First-principles data

| crystal | space group | theory | result |
|---|---|---|---|
| monoclinic RbB3O5 | C2 | r²SCAN | ρ 3.09 g/cm^3; cohesive energy Ec 6.27 eV atom⁻¹ |
| rhombohedral Y4O5Cl2 | R-3m | PET-MAD, harmonic, on a structure that the potential relaxed and DFT didn't | wavenumber of the lowest-lying q = 0 optical phonon computed with an ML potential (negative for an unstable mode) 49 1/cm; MLIP highest zone-center phonon frequency without the non-analytical correction 579 1/cm; phonon ω_min over cell-doubling q (ML potential, < 0 if imaginary) 9 1/cm; frequency of the most unstable phonon mode with a machine-learned interatomic potential (negative, or 0 if all modes are stable) 0 1/cm; highest phonon wavenumber calculated with a machine-learning force field 579 1/cm; first moment of the normalised phonon DOS from a machine-learned potential 283 1/cm |